First-principles data

BN (space group F-43m), primary knock-on nitrogen atom, one 56.3 eV recoil event along [0.32 -0.48 1] in a 184-atom cell at 0 K, 4-fold coordinated by B, launched 26° from the vector to a bonded neighbour, initial line of flight passing 0.6 Å from the N atom 4.4 Å ahead by r2SCAN molecular dynamics -> recoil atom kinetic energy after 2.43 fs 43.99 eV, recoil atom kinetic energy after 3.7 fs 29.94 eV, recoil atom kinetic energy after 5.16 fs 24.47 eV, recoil atom kinetic energy after 8.13 fs 21.11 eV, recoil atom kinetic energy after 11.37 fs 13.53 eV, recoil atom kinetic energy after 17.13 fs 4.37 eV
aqueous half-reaction [GeCl(OH)3] + 2 e⁻ ⇌ [GeOCl(OH)]²⁻ + H2O by LC-ωPBE-D3(BJ)/SMD//B3LYP-D4 with no outer waters and a literature proton hydration energy (remark: the same calculation in ωB97M-V/SMD missed its lab check; the method's mean absolute error on like measurements is 0.44 V) -> standard electrode potential vs SHE -1.23 V
amorphous In-Ga oxide (In:Ga = 1:5), O atom (bonded to 1 In and 2 Ga; to 3 Ga without the defect; 3.05 Å from the defect) at an O vacancy (charge +2; the missing O was bonded to 1 In and 2 Ga; nearest metals Ga at 2.1 Å, Ga at 2.4 Å, In at 2.5 Å, Ga at 3.6 Å and Ga at 3.6 Å) by HSE06 on r2SCAN geometries (remark: such values missed their lab check; a learned potential made the glass; includes a lasting rearrangement of the glass; the sign means little, as η is near 1) -> oxygen-17 quadrupolar coupling C_Q -5.58 MHz
the reaction AlClF* → AlCl* + F* on Al/Ru-terminated RuAl(110) by r2SCAN+rVV10//rev-vdW-DF2 (remark: the same calculation in rev-vdW-DF2 missed its lab check; the slab's lower magnetic state isn't used; the top lies below the separated reactants or products) -> activation energy (Ea) relative to the adsorbed reactant state 0.59 eV